crystal; symmetry; case; theory; mean electron mass [electron masses]
In2H2SeS; #2; 2:2 superlattice; TASK; 0.38
ordered CaPb2Te1.5Se1.5; #47; 1:1 superlattice; DFT (PBEsol); 0.19
ordered Sr0.5Ca0.5GeO3; #51; 2:2 superlattice; HISS; 0.25
BaHOBr; #186; -; r²SCAN+D3(BJ); 0.38